Calculated properties

Compound	Symmetry	System	Theory	Remark	Result	experiment
wurtzite InN	P63mc	(11-20) surface, 3.6 Å film	PET-OMAD-S+D3(BJ) (machine-learned potential)	-	E_surf 1.55 J/m^2	-
RuPdSi4	R-3m, rhombohedral	-	r2SCAN	-	DOS within ~0.4 eV of EF 0.344 states/eV per atom	-
(11-20)-oriented Nb2CO surface	P-6m2, hexagonal	6.0 Å film	PBE	-	mean distance to the closest neighbouring atom 2.138 Å; distance between the top and bottom atomic planes of the slab 4.270 Å; min. internuclear distance 2.054 Å	-
Ca2Mg4AsN3	Cm	-	PBE	-	formation energy from the elements -0.68 eV atom⁻¹	-
CuNi3Sn2	-	slab model of the (001) surface, about 13 Å thick ({001} on the underlying tetragonal axes), with Si for the outermost Sn	PBE	-	DOS within ~0.2 eV of EF 0.583 states/eV per atom	-
HfZr3Sn4S8Se8	-	2D sheet	PBE	-	mean distance to the closest neighbouring atom 2.589 Å; thickness t measured between outermost atomic centres 3.290 Å; cell length a 13.24 Å; unit cell dimension b 14.92 Å; mean nearest-neighbour (NN) distance of hafnium for a coordination number of 6 2.640 Å; mean nearest-neighbour (NN) distance of zirconium for a coordination number of 6 2.656 Å	-
CuIn5S4Se4	Cmm2, orthorhombic	neutral vacancy on the sulfur sublattice (next to 1 Cu and 2 In), 28-atom cell	PBE+U	-	calculated HOMO-LUMO gap 0.000 eV	-
(010)-oriented SnGe3Te4 surface	Cm, monoclinic	10.6 Å film	MS2	doubtful: it includes the strain energy of another functional's geometry	E_surf 0.38 J/m^2	-
(11-20)-oriented wurtzite GaSb surface	-	4.3 Å film	PBEsol	-	IP 5.10 eV	GaSb (F-43m): ionisation energy 4.8 eV (photoemission threshold)
AlGaO3	R3c, rhombohedral	-	r2SCAN	-	cell length a 4.873 Å; cell length c 13.19 Å	-
In3P2Sb	Imm2	(010) surface, 6.4 Å film	HSE06	-	calculated direct gap Eg,dir 1.230 eV	-
ZrTi2VSi4	Pmmm, orthorhombic	-	MS2	-	DOS within ~0.4 eV of EF 0.542 states/eV per atom	-
(101)-oriented CoNiSi4 surface	P4/mmm, tetragonal	12.4 Å film	PBEsol	doubtful: it includes the strain energy of another functional's geometry	E_surf 1.56 J/m^2	-
(110)-oriented Pb4CdTe5 surface	I4/m, tetragonal	14.2 Å film	PBEsol	-	E_vac − E_CBM 3.89 eV	-
Zn4Se3S	P-43m, cubic	-	PBEsol	-	cell volume per atom 21.6 Å³/atom	-
CoRu	R-3m, rhombohedral	-	LDA	-	DOS within ~0.2 eV of EF 1.401 states/eV per atom; mean carrier speed at the Fermi energy 3.997 10⁵ m/s; maximum local spin moment 0.000 μ_B	-
(110)-oriented tetragonal GeS2 surface	I-42d, tetragonal	9.8 Å film	PBEsol+D3(BJ)	-	IP 6.32 eV	-
(11-20)-oriented BeZnSe2 surface	P3m1, trigonal	3.9 Å film	PBE	-	IP 6.25 eV	-
NbWAl10	P312	-	SCAN	doubtful	DOS within ~0.4 eV of EF 0.275 states/eV per atom	-
Mn3Fe	Pm-3m, cubic	-	LDA	-	B0 338 GPa	-
(110)-oriented Li2MgCd surface	Fm-3m, cubic	11.8 Å film	PW91	-	calculated band gap 0.00 eV	-
Fe2PCl	-	silicon replacing phosphorus in a sheet, 11.1% Si	PBEsol	doubtful	WF 5.36 eV	-
rutile SnO2	P42/mnm, tetragonal	neutral interstitial hydrogen atom, 24-atom cell, Sn-rich	LDA	doubtful: it includes the strain energy of another functional's geometry	formation energy E_f -0.08 eV	-
Y2Sc4AlGaN8	Cmmm	-	PET-OMAD-S (machine-learned potential)	-	Voigt–Reuss–Hill shear modulus 125.5 GPa; VRH-averaged elastic modulus E 308.4 GPa; maximum zone-centre phonon frequency ω_max of the modelled cell 678.6 1/cm; Hill-averaged Poisson ratio 0.229; isotropic aggregate VP 8.365 km/s; aggregate shear-wave velocity VS 4.961 km/s	-